{"compound": "triclinic Mg-In-Bi compound Mg₂In₂Bi", "space_group": "P-1, No. 2", "method": "r²SCAN+rVV10", "In 5s contribution to N(EF) in states per eV per In atom": 0.12, "In 5p contribution to N(EF) in states per eV per In atom": 0.39, "Bi 6s contribution to N(EF) in states per eV per Bi atom": 0.031, "Bi 6p contribution to N(EF) in states per eV per Bi atom": 0.45}
{"compound": "V5Mo6Mn", "space_group": "Immm", "method": "DFT-r2SCAN", "V 3d contribution to N(EF) in states per eV per V atom": 0.49, "Mo 4d contribution to N(EF) in states per eV per Mo atom": 0.39, "Mn 3d contribution to N(EF) in states per eV per Mn atom": 0.65}
{"compound": "AgPdTe", "space_group": "F-43m", "method": "DFT-r2SCAN", "Ag 4d contribution to N(EF) in states per eV per Ag atom": 0.11, "Pd 4d contribution to N(EF) in states per eV per Pd atom": 0.44, "Te 5s contribution to N(EF) in states per eV per Te atom": 0.012, "Te 5p contribution to N(EF) in states per eV per Te atom": 0.75}
{"compound": "orthorhombic CrU₂N₃ (chromium uranium nitride)", "space_group": "Immm, No. 71", "method": "DFT-r2SCAN", "Cr 3d contribution to N(EF) in states per eV per Cr atom": 0.72, "U 6d contribution to N(EF) in states per eV per U atom": 0.13, "U 5f contribution to N(EF) in states per eV per U atom": 1.46, "N 2p contribution to N(EF) in states per eV per N atom": 0.065}
{"compound": "tetragonal Ca₂Ga₇Ge (calcium gallium germanide)", "space_group": "P-4m2, No. 115", "method": "DFT-r2SCAN", "Ca 3d contribution to N(EF) in states per eV per Ca atom": 0.13, "Ga 4s contribution to N(EF) in states per eV per Ga atom": 0.045, "Ga 4p contribution to N(EF) in states per eV per Ga atom": 0.17, "Ge 4s contribution to N(EF) in states per eV per Ge atom": 0.077, "Ge 4p contribution to N(EF) in states per eV per Ge atom": 0.19}
{"compound": "tetragonal SrLaSe₂ (strontium lanthanum selenide)", "space_group": "P4/mmm, No. 123", "method": "r²SCAN+rVV10", "Sr 4d contribution to N(EF) in states per eV per Sr atom": 0.29, "La 5d contribution to N(EF) in states per eV per La atom": 0.81, "La 4f contribution to N(EF) in states per eV per La atom": 0.18, "Se 4p contribution to N(EF) in states per eV per Se atom": 0.043}
{"compound": "Mn3ReO6", "space_group": "P1", "method": "r²SCAN+U", "Mn 3d contribution to N(EF) in states per eV per Mn atom": 0.016, "Re 5d contribution to N(EF) in states per eV per Re atom": 0.28, "O 2p contribution to N(EF) in states per eV per O atom": 0.033}
{"compound": "Ba3AlO5", "space_group": "I4/mcm", "method": "DFT-r2SCAN", "Ba 5d contribution to N(EF) in states per eV per Ba atom": 0.062, "Al 3p contribution to N(EF) in states per eV per Al atom": 0.004, "O 2p contribution to N(EF) in states per eV per O atom": 0.84}
{"compound": "monoclinic Zr₂Te (zirconium telluride)", "space_group": "C2/m, No. 12", "method": "r²SCAN+rVV10", "Zr 4d contribution to N(EF) in states per eV per Zr atom": 0.74, "Te 5s contribution to N(EF) in states per eV per Te atom": 0.007, "Te 5p contribution to N(EF) in states per eV per Te atom": 0.083}
{"compound": "orthorhombic Mn-Pt-Zn compound MnPt₆Zn₅", "space_group": "Cmmm, No. 65", "method": "DFT-r2SCAN", "Mn 3d contribution to N(EF) in states per eV per Mn atom": 0.21, "Pt 5d contribution to N(EF) in states per eV per Pt atom": 0.19, "Zn 3d contribution to N(EF) in states per eV per Zn atom": 0.008}
{"compound": "Sr2Pd2Al3", "space_group": "C2/m", "method": "DFT-r2SCAN", "Sr 4d contribution to N(EF) in states per eV per Sr atom": 0.45, "Pd 4d contribution to N(EF) in states per eV per Pd atom": 0.16, "Al 3p contribution to N(EF) in states per eV per Al atom": 0.45}
{"compound": "trigonal Ga₂Ta₄CN", "space_group": "P-3m1, No. 164", "method": "DFT-r2SCAN", "Ta 5d contribution to N(EF) in states per eV per Ta atom": 0.46, "Ga 4s contribution to N(EF) in states per eV per Ga atom": 0.026, "Ga 4p contribution to N(EF) in states per eV per Ga atom": 0.064, "C 2p contribution to N(EF) in states per eV per C atom": 0.072, "N 2p contribution to N(EF) in states per eV per N atom": 0.058}
{"compound": "orthorhombic La-Au-Ga compound La₂AuGa₃", "space_group": "Fmmm, No. 69", "method": "DFT-r2SCAN", "La 5d contribution to N(EF) in states per eV per La atom": 0.97, "La 4f contribution to N(EF) in states per eV per La atom": 0.088, "Au 5d contribution to N(EF) in states per eV per Au atom": 0.093, "Ga 4s contribution to N(EF) in states per eV per Ga atom": 0.009, "Ga 4p contribution to N(EF) in states per eV per Ga atom": 0.48}
{"compound": "tetragonal Nd-Ni-Bi compound NdNi₂Bi₂", "space_group": "P4/nmm, No. 129", "method": "DFT-r2SCAN", "Nd 5d contribution to N(EF) in states per eV per Nd atom": 0.48, "Ni 3d contribution to N(EF) in states per eV per Ni atom": 0.47, "Bi 6s contribution to N(EF) in states per eV per Bi atom": 0.028, "Bi 6p contribution to N(EF) in states per eV per Bi atom": 0.26}
{"compound": "Ca12Bi4N3S", "space_group": "Im-3m", "method": "r²SCAN+rVV10", "Ca 3d contribution to N(EF) in states per eV per Ca atom": 0.19, "Bi 6s contribution to N(EF) in states per eV per Bi atom": 0.020, "Bi 6p contribution to N(EF) in states per eV per Bi atom": 0.024, "N 2p contribution to N(EF) in states per eV per N atom": 0.004, "S 3p contribution to N(EF) in states per eV per S atom": 0.002}
{"compound": "tetragonal LaMnRuC₂ (lanthanum manganese ruthenium carbide)", "space_group": "I-4m2, No. 119", "method": "DFT-r2SCAN", "La 5d contribution to N(EF) in states per eV per La atom": 0.49, "La 4f contribution to N(EF) in states per eV per La atom": 0.12, "Mn 3d contribution to N(EF) in states per eV per Mn atom": 0.63, "Ru 4d contribution to N(EF) in states per eV per Ru atom": 0.47, "C 2p contribution to N(EF) in states per eV per C atom": 0.19}
{"compound": "orthorhombic Hf-V-Ga compound HfVGa", "space_group": "Imma, No. 74", "method": "DFT-r2SCAN", "Hf 5d contribution to N(EF) in states per eV per Hf atom": 0.82, "V 3d contribution to N(EF) in states per eV per V atom": 0.59, "Ga 4s contribution to N(EF) in states per eV per Ga atom": 0.013, "Ga 4p contribution to N(EF) in states per eV per Ga atom": 0.11}
{"compound": "triclinic V-Ni-Ir compound V₂Ni₅Ir₂", "space_group": "P-1, No. 2", "method": "DFT-r2SCAN", "V 3d contribution to N(EF) in states per eV per V atom": 1.00, "Ni 3d contribution to N(EF) in states per eV per Ni atom": 0.94, "Ir 5d contribution to N(EF) in states per eV per Ir atom": 0.73}
{"compound": "orthorhombic LaTiSb₃ (lanthanum titanium antimonide)", "space_group": "Pbcm, No. 57", "method": "r²SCAN+rVV10", "La 5d contribution to N(EF) in states per eV per La atom": 0.28, "La 4f contribution to N(EF) in states per eV per La atom": 0.081, "Ti 3d contribution to N(EF) in states per eV per Ti atom": 0.80, "Sb 5s contribution to N(EF) in states per eV per Sb atom": 0.026, "Sb 5p contribution to N(EF) in states per eV per Sb atom": 0.26}
{"compound": "monoclinic La-Pt-Au compound La₅Pt₅Au₂", "space_group": "C2/m, No. 12", "method": "DFT-r2SCAN", "La 5d contribution to N(EF) in states per eV per La atom": 0.75, "La 4f contribution to N(EF) in states per eV per La atom": 0.079, "Pt 5d contribution to N(EF) in states per eV per Pt atom": 0.16, "Au 5d contribution to N(EF) in states per eV per Au atom": 0.064}
{"compound": "tetragonal Er-Fe-Ga compound Er₂FeGa₈", "space_group": "P4/mmm, No. 123", "method": "DFT-r2SCAN", "Er 5d contribution to N(EF) in states per eV per Er atom": 0.33, "Fe 3d contribution to N(EF) in states per eV per Fe atom": 0.89, "Ga 4s contribution to N(EF) in states per eV per Ga atom": 0.061, "Ga 4p contribution to N(EF) in states per eV per Ga atom": 0.17}
{"compound": "monoclinic Ni-Pt-Ga compound Ni₃Pt₄Ga₂", "space_group": "C2/m, No. 12", "method": "DFT-r2SCAN", "Ni 3d contribution to N(EF) in states per eV per Ni atom": 1.10, "Pt 5d contribution to N(EF) in states per eV per Pt atom": 0.50, "Ga 4s contribution to N(EF) in states per eV per Ga atom": 0.075, "Ga 4p contribution to N(EF) in states per eV per Ga atom": 0.22}
{"compound": "NbPt4Be3", "space_group": "P4/mmm", "method": "DFT-r2SCAN", "Nb 4d contribution to N(EF) in states per eV per Nb atom": 0.85, "Pt 5d contribution to N(EF) in states per eV per Pt atom": 0.21}
{"compound": "orthorhombic Mg-Ga compound Mg₃Ga₈", "space_group": "Immm, No. 71", "method": "DFT-r2SCAN", "Ga 4s contribution to N(EF) in states per eV per Ga atom": 0.068, "Ga 4p contribution to N(EF) in states per eV per Ga atom": 0.26}
{"compound": "cubic Y-Ag-Hg-Cd compound YAgHgCd", "space_group": "F-43m, No. 216", "method": "DFT-r2SCAN", "Y 4d contribution to N(EF) in states per eV per Y atom": 0.91, "Ag 4d contribution to N(EF) in states per eV per Ag atom": 0.042, "Hg 5d contribution to N(EF) in states per eV per Hg atom": 0.018, "Cd 4d contribution to N(EF) in states per eV per Cd atom": 0.009}
{"compound": "hexagonal Rh₆YGe₃Si", "space_group": "P-6m2, No. 187", "method": "DFT-r2SCAN", "Y 4d contribution to N(EF) in states per eV per Y atom": 0.32, "Rh 4d contribution to N(EF) in states per eV per Rh atom": 0.43, "Ge 4s contribution to N(EF) in states per eV per Ge atom": 0.035, "Ge 4p contribution to N(EF) in states per eV per Ge atom": 0.14, "Si 3p contribution to N(EF) in states per eV per Si atom": 0.13}
{"compound": "tetragonal Zr₂Ge (zirconium germanide)", "space_group": "I4/mmm, No. 139", "method": "DFT-r2SCAN", "Zr 4d contribution to N(EF) in states per eV per Zr atom": 0.67, "Ge 4s contribution to N(EF) in states per eV per Ge atom": 0.006, "Ge 4p contribution to N(EF) in states per eV per Ge atom": 0.12}
{"compound": "rhombohedral Rb₂MnIr₃O₁₂ (rubidium manganese iridium oxide)", "space_group": "R-3m, No. 166", "method": "DFT-r2SCAN", "Mn 3d contribution to N(EF) in states per eV per Mn atom": 0.29, "Ir 5d contribution to N(EF) in states per eV per Ir atom": 1.05, "O 2p contribution to N(EF) in states per eV per O atom": 0.39}
{"compound": "La4FeAu", "space_group": "C2/c", "method": "DFT-r2SCAN", "La 5d contribution to N(EF) in states per eV per La atom": 0.83, "La 4f contribution to N(EF) in states per eV per La atom": 0.092, "Fe 3d contribution to N(EF) in states per eV per Fe atom": 0.63, "Au 5d contribution to N(EF) in states per eV per Au atom": 0.080}
{"compound": "tetragonal La-Cu-Zn-In compound La₂Cu₄Zn₃In", "space_group": "P-4m2, No. 115", "method": "DFT-r2SCAN", "La 5d contribution to N(EF) in states per eV per La atom": 1.30, "La 4f contribution to N(EF) in states per eV per La atom": 0.094, "Cu 3d contribution to N(EF) in states per eV per Cu atom": 0.10, "Zn 3d contribution to N(EF) in states per eV per Zn atom": 0.010, "In 5s contribution to N(EF) in states per eV per In atom": 0.043, "In 5p contribution to N(EF) in states per eV per In atom": 0.72}
{"compound": "monoclinic Sc-Au-In compound Sc₄Au₂In₅", "space_group": "P2/m, No. 10", "method": "DFT-r2SCAN", "Sc 3d contribution to N(EF) in states per eV per Sc atom": 0.72, "Au 5d contribution to N(EF) in states per eV per Au atom": 0.062, "In 5s contribution to N(EF) in states per eV per In atom": 0.035, "In 5p contribution to N(EF) in states per eV per In atom": 0.27}
{"compound": "Ba2ZnSbSe5", "space_group": "Cmc21", "method": "r²SCAN+rVV10", "Ba 5d contribution to N(EF) in states per eV per Ba atom": 0.098, "Zn 3d contribution to N(EF) in states per eV per Zn atom": 0.013, "Sb 5s contribution to N(EF) in states per eV per Sb atom": 0.56, "Sb 5p contribution to N(EF) in states per eV per Sb atom": 0.042, "Se 4p contribution to N(EF) in states per eV per Se atom": 0.46}